Within r2SCAN+rVV10, Fr2CdTe2 in Ibam, orthorhombic is found to have a volume of 47 Å³/atom.
Within r2SCAN, Cr4RuRh in F-43m is found to have an interband contribution to ε_2 at 0.5 eV of 114, an interband contribution to ε_2 at 0.75 eV of 75, an interband contribution to ε_2 at 1 eV of 63, an interband contribution to ε_2 at 1.25 eV of 46, an interband contribution to ε_2 at 1.5 eV of 50 and an interband contribution to ε_2 at 2 eV of 48.
Within r2SCAN shifted to the HSE06 gap + spin-orbit coupling, Ba4BiAsI2 in P2/m is found to have a n_∞ of 2.54, an optical dielectric constant of 6.44, a 589 nm refractive index of 2.80, a zero-frequency electronic birefringence Δn(0) of 0.044, an optical anisotropy Δn (589 nm) of 0.150 and a direct-transition absorption onset at α = 1 × 10⁴ cm⁻¹ of 1.18 eV.
CuMn2CrO6 in P1, triclinic was studied in r2SCAN+U, where its magnetic moment per atom equals 0.9 μB per atom.